Simulation summary

formula, space group, method, result
Pd7SbAs2, I4/mmm, DFT (r2SCAN), absorption of a small sphere in water (400 to 700 nm) 22 μm²/μm³; absorption of a small sphere in water (700 to 1350 nm) 5.8 μm²/μm³
barium lanthanum indate (BaLaInO4), P21/c, DFT (r2SCAN), bulk over shear modulus 2.35; longitudinal sound speed 5.09 km/s; transverse sound speed 2.65 km/s; mean sound speed 2.97 km/s; Debye temperature 349 K; minimum lattice thermal conductivity 0.90 W/(m K)